Simulation summary

Q: What does BEEF-vdW give for Hg substituting for Ga (site 1 of 2) in monoclinic Ga2S3 (space group Cc) (1 in 16) (remark: doubtful: it includes the strain energy of another functional's geometry)?
A: The substitution energy E_sub is 2.66 eV.